Computed values

We ran DD-PBE0 on HSE06 geometries on the Mo_{Ga} defect in monoclinic Ga₂O₃ (charge +1, spin 1, on the Ga site with 6 O at a mean 2.00 Å, about C1 symmetry, nucleus: Ga with 6 O at 1.92 to 2.12 Å, 3.12 Å from the atom with the most spin) (remark: the isotropic part lacks core polarization) and found that its ⁶⁹Ga isotropic hyperfine coupling is 63.7 MHz and its dipolar hyperfine coupling T(⁶⁹Ga) (A∥ = A_iso + 2T) is 1.39 MHz.

When the Ptᵢ defect in wurtzite GaN (charge +3, spin 1/2, about C1 symmetry, nucleus: Ga with 4 N at 1.82 to 2.22 Å, 1 Pt at 2.40 Å and 2 Ga at 2.63 to 2.73 Å, 2.4 Å from the atom with the most spin) is calculated with PBEsol on HSE06 geometries (remark: this charge is never the stable one; the isotropic part lacks core polarization), the ⁶⁹Ga isotropic hyperfine coupling is -41.2 MHz and the dipolar hyperfine coupling T(⁶⁹Ga) (A∥ = A_iso + 2T) is 3.11 MHz.

When Ga on Hf's site next to Ta on Hf's site in HfZrO4 (space group Pc) (polar orthorhombic phase, Hf and Zr in alternate (001) planes, charge +1, spin 1/2, about C1 symmetry, nucleus: Ga with 6 O at 1.97 to 2.05 Å, part of the defect, 2.02 Å from the atom with the most spin) is calculated with PBEsol on HSE06 geometries (remark: a lower, rearranged state exists; the isotropic part lacks core polarization), the ⁶⁹Ga isotropic hyperfine coupling is -75.7 MHz and the dipolar hyperfine coupling T(⁶⁹Ga) (A∥ = A_iso + 2T) is 0.61 MHz.

When Si on As's site next to a vacancy of As in zinc-blende GaAs (space group F-43m) (charge -1, spin 1/2, about C1 symmetry, nucleus: Ga with 4 As at 2.44 to 2.46 Å, 4.12 Å from the atom with the most spin) is calculated with PBEsol on HSE06 geometries (remark: this charge is never the stable one; the isotropic part lacks core polarization), the ⁶⁹Ga isotropic hyperfine coupling is 154 MHz and the dipolar hyperfine coupling T(⁶⁹Ga) (A∥ = A_iso + 2T) is 5.10 MHz.